First-principles data

When K2NiF4-type dicalcium silicate is calculated with DFT (PBEsol), the CBM effective mass is 0.61 m0.
We ran HLE17 on orthorhombic K2TlPO4 [Imm2] (under biaxial strain of +0.75% in the (001) plane) and found that its CBM effective mass is 1.09 m0.
When Y2Ge2O7 [C2/c] is calculated with DFT (LDA), the CBM effective mass is 0.44 m0.
We ran TASK on orthorhombic CaAu2SiS4 [I222] and found that its CBM effective mass is 0.35 m0.
When In2Ga2SSe3 [Pm] is calculated with rev-vdW-DF2, the CBM effective mass is 0.10 m0.
When chalcopyrite magnesium germanium arsenide (under biaxial strain of +1.2% in the (100) plane) is calculated with TASK, the CBM effective mass is 0.17 m0.
We ran SCAN on rhombohedral Al5B2P2As5 [R3m] (under biaxial strain of +3% in the (0001) plane) and found that its CBM effective mass is 0.28 m0.
When hexagonal Hg2NI [P6_3/mmc] is calculated with DFT (PBEsol), the CBM effective mass is 0.21 m0.
We ran DFT (PBEsol) on Ba2Al3InO8 [P3] and found that its CBM effective mass is 0.46 m0.
When rhombohedral GeBi2Te4 [R-3m] is calculated with DFT (LDA), the CBM effective mass is 0.12 m0.
When trigonal ZrTe2O6 [P-3m1] is calculated with r2SCAN+D3(BJ), the CBM effective mass is 0.85 m0.
We ran DFT (r2SCAN) on trigonal ordered Si0.5Sn0.5 [P3m1] (under biaxial strain of -2.25% in the (0001) plane, other dimensions fixed) and found that its CBM effective mass is 0.26 m0.
When HI3 [P21/m] is calculated with rev-vdW-DF2 (remark: doubtful), the CBM effective mass is 0.48 m0.
We ran rVV10 on orthorhombic Ge2H6O2Se [Cmcm] and found that its CBM effective mass is 0.49 m0.
We ran BEEF-vdW on tetragonal NaCoC4O4 [I-4m2] and found that its CBM effective mass is 1.99 m0.
We ran HSE06+D3(BJ) on CI3F [Pnma] (remark: doubtful) and found that its CBM effective mass is 1.85 m0.
When trigonal BaBe2ZnB2O6F2 [P-3] (at a pressure of 4 GPa) is calculated with DFT (r2SCAN), the CBM effective mass is 0.62 m0.
When cubic ordered Ga0.25Al0.75As [P-43m] is calculated with GLLB-SC, the CBM effective mass is 0.16 m0.
When monoclinic C22H12S2 [P2_1] (sheared by +4.5% between the [010] and [100] axes) is calculated with SCC-DFTB+LJ (tight binding) (remark: doubtful: the cells may differ in a second way, such as a distortion that only some of them made, so their differences needn't come from the stated change), the CBM effective mass is 6.37 m0.
We ran HLE17 on monoclinic Sr2GeO2S2 [C2/m] and found that its CBM effective mass is 0.47 m0.
We ran r2SCAN+D3(BJ) on He [Im-3m] (at 2 GPa) and found that its CBM effective mass is 1.05 m0.
We ran DFT (r2SCAN) on orthorhombic ordered Mg0.4Cd0.6S0.8Se0.2 [Imm2] (with the lattice vectors of Mg2Zn3S4Se) and found that its CBM effective mass is 0.23 m0.
When orthorhombic copper(I) dicyanamide [Cmcm] (+1% uniaxial deformation along [001]) is calculated with r2SCAN+D3(BJ), the CBM effective mass is 0.36 m0.
We ran DFT (LDA) on TiSi2O6 [C2] (remark: doubtful) and found that its CBM effective mass is 5.77 m0.